r2SCAN+rVV10 gives chalcocyanite (CuSO4) a bulk modulus K of 77 GPa.
r2SCAN meta-GGA predicts that orthorhombic Al15Ni8SiO32 in Cmm2 has a bulk modulus K of 226 GPa.
r2SCAN meta-GGA predicts that Pd11Au2Hg2InSb2 in Cmmm has a bulk modulus K of 142 GPa.
r2SCAN meta-GGA gives rhombohedral W7Ba9O27 in R-3m a bulk modulus K of 131 GPa.
r2SCAN meta-GGA gives trigonal Ga8In9Cu18GdO36 in P-3m1 a bulk modulus K of 148 GPa.
r2SCAN meta-GGA gives monoclinic RhCu3La4O12 in P2_1/c a bulk modulus K of 161 GPa.
r2SCAN+rVV10 gives Cs2Sr3Si4Te4O24 in R-3 a bulk modulus K of 62 GPa.
DFT (PBEsol) predicts that Nb2Ge in Pnma has a bulk modulus K of 193 GPa.
r2SCAN meta-GGA gives Ca12Te4O25 in P1 a bulk modulus K of 108 GPa.
r2SCAN meta-GGA predicts that orthorhombic MnCo2N3 in Imm2 has a bulk modulus K of 164 GPa.
r2SCAN meta-GGA predicts that Zn12ScHfTi4O7N11 in Pc has a bulk modulus K of 148 GPa.
r2SCAN meta-GGA gives tetragonal Ti4PtO10 in I4_1/a a bulk modulus K of 187 GPa.
r2SCAN meta-GGA predicts that tetragonal Sr2Ge4TeO12 in P4/nbm has a bulk modulus K of 118 GPa.
r2SCAN meta-GGA gives trigonal Al4OsRu5Hf2 in P-3m1 a bulk modulus K of 216 GPa.
r2SCAN meta-GGA predicts that orthorhombic SeO2 in Pbcm has a bulk modulus K of 23 GPa.
r2SCAN meta-GGA predicts that trigonal Ta26SmBC26 in P-3m1 has a bulk modulus K of 325 GPa.
r2SCAN meta-GGA gives hexagonal Al3Cu2Sr in P6/mmm a bulk modulus K of 83 GPa.
r2SCAN+U gives monoclinic VAl3O6 in C2/c a bulk modulus K of 202 GPa.
r2SCAN+rVV10 predicts that cubic ZrOSe in P2_13 has a bulk modulus K of 138 GPa.
r2SCAN meta-GGA predicts that double perovskite NbScBa2O6 in Fm-3m has a bulk modulus K of 160 GPa.
r2SCAN+U predicts that orthorhombic MoBa2O5 in Pnma has a bulk modulus K of 85 GPa.
r2SCAN meta-GGA predicts that tetragonal Rh2ScSb in I4/mmm has a bulk modulus K of 171 GPa.
r2SCAN meta-GGA gives Mn3Fe2Ge2Si in Cmcm a bulk modulus K of 118 GPa.
r2SCAN meta-GGA gives rhombohedral Ru4TaHfSc2 in R-3m a bulk modulus K of 200 GPa.